First-principles data

Cu2ZnGeSeS3 in Cm by PBEsol (remark: doubtful: the gap is so narrow that the bands may be inverted) → mean electron effective mass 0.07 electron masses
Ti4N5 in #87 by r²SCAN → formation energy -1.73 eV per atom